Within r2SCAN, SrHfN2 (space group P4/nmm, no. 129) is found to have a computed band gap of 1.97 eV.

NaCaNb3Te3O18 (space group P-3m1) was studied in r2SCAN, where its computed band gap equals 1.81 eV.

Ni2Mo3Cl14 (space group P1, no. 1) was studied in r²SCAN+U+rVV10, where its computed band gap equals 1.03 eV.

Within GW (G₀W₀@HSE06), NaAgF2 (space group P63/mmc) is found to have a computed band gap of 5.33 eV.